DFT results

DFT-r2SCAN predicts that HfO2 (Pbcn, No. 60) with Sn substituting on 3.12% of the cation sites plus uncompensated vacancies on 1.56% of the O sublattice (unstressed, disorder represented by a single Hf31SnO63 quasirandom cell) (remark: not checked against measurements) has a total energy relative to the ferroelectric orthorhombic phase (Pca21) of 22.7 meV per formula unit.